Calculated properties

compound & space group & functional & remark & result \\
\hline
Mg5S4Se & R3m & PBEsol & - & static dielectric constant κ 6.8 \\
tetragonal CdSn4Te5 & I4/mmm & PBEsol & - & second-order elastic constant C33 125.8 GPa; second-order elastic constant C44 13.66 GPa; VRH Poisson's ratio 0.271; polycrystalline longitudinal elastic wave velocity vl 3.509 km s⁻¹; polycrystalline transverse sound velocity 1.966 km s⁻¹; elastic Debye temperature θD 209.2 K \\
orthorhombic Ti4CN3 & Pmmm & r2SCAN & without LO-TO splitting & highest Γ-point phonon frequency 656 cm-1 \\
orthorhombic CaTe & Pmmn & PBEsol & - & calculated lowest direct bandgap 2.852 eV \\